Computed values

CeAmCl6 [P-6]
functional: r2SCAN+U
magnetic moment per atom: 0.88 Bohr magnetons per atom

Fe₄O₃F₅ [Cmcm, orthorhombic]
functional: r2SCAN+U
magnetic moment per atom: 0.08 Bohr magnetons per atom

Fr₂NbAt₆ [I4/mmm, tetragonal]
functional: r2SCAN+rVV10
magnetic moment per atom: 0.00 Bohr magnetons per atom

C₈H₈CuF₆N₄Sb [P1̄, triclinic]
functional: r2SCAN+rVV10
magnetic moment per atom: 0.00 Bohr magnetons per atom

Ge2VF8 [P-1]
functional: r2SCAN+U+rVV10
magnetic moment per atom: 0.00 Bohr magnetons per atom

zirconium titanium iron arsenide (Zr₂TiFe₄As₄) [Pm, monoclinic]
functional: r²SCAN
magnetic moment per atom: 0.00 Bohr magnetons per atom

potassium cerium europium oxide (K₃Ce₂EuO₆) [C2/m, monoclinic]
functional: r2SCAN+U
magnetic moment per atom: 0.67 Bohr magnetons per atom

intermetallic Sr₂Ni₉Ga [Cmmm, orthorhombic]
functional: r²SCAN
magnetic moment per atom: 0.27 Bohr magnetons per atom

La2B5 [P21/c]
functional: r²SCAN
magnetic moment per atom: 0.03 Bohr magnetons per atom

potassium manganese hafnium sulfide (K₂MnHf₃S₈) [R3m, rhombohedral]
functional: r2SCAN+rVV10
magnetic moment per atom: 0.00 Bohr magnetons per atom

palladium vanadium oxide (PdV₃O₉) [C2/c, monoclinic]
functional: r²SCAN
magnetic moment per atom: 0.00 Bohr magnetons per atom

V5Ge2B [I4/mcm]
functional: r²SCAN
magnetic moment per atom: 0.00 Bohr magnetons per atom

intermetallic Ti₆NiSn₂ [P6̄2m, hexagonal]
functional: r²SCAN
magnetic moment per atom: 0.00 Bohr magnetons per atom

intermetallic V₁₂Ni [R3̄m, rhombohedral]
functional: r²SCAN
magnetic moment per atom: 0.09 Bohr magnetons per atom

intermetallic La₆Co₂Pd [P3̄1m, trigonal]
functional: r2SCAN+rVV10
magnetic moment per atom: 0.00 Bohr magnetons per atom

intermetallic UPd₂Ga [Pnma, orthorhombic]
functional: r²SCAN
magnetic moment per atom: 0.00 Bohr magnetons per atom

Li4Ce3YSe8 [R-3m]
functional: r²SCAN
magnetic moment per atom: 0.19 Bohr magnetons per atom

BaFe₂O(BO₃)₂ [R32, rhombohedral]
functional: r2SCAN+U
magnetic moment per atom: 0.00 Bohr magnetons per atom

nickel iridium selenide (NiIr₂Se₅) [Cmcm, orthorhombic]
functional: r2SCAN+rVV10
magnetic moment per atom: 0.00 Bohr magnetons per atom

francium zinc fluoride (FrZn₂F₆) [P3̄1m, trigonal]
functional: r²SCAN
magnetic moment per atom: 0.11 Bohr magnetons per atom

thallium palladium fluoride (TlPd₂F₅) [Imma, orthorhombic]
functional: r²SCAN
magnetic moment per atom: 0.00 Bohr magnetons per atom

Fr2NaFeF6 [Fm-3m]
functional: r2SCAN+U
magnetic moment per atom: 0.00 Bohr magnetons per atom

intermetallic Mn₂PtGa [P4/mmm, tetragonal]
functional: r²SCAN
magnetic moment per atom: 0.00 Bohr magnetons per atom

intermetallic HfNb₃Zn₈ [P3m1, trigonal]
functional: r²SCAN
magnetic moment per atom: 0.00 Bohr magnetons per atom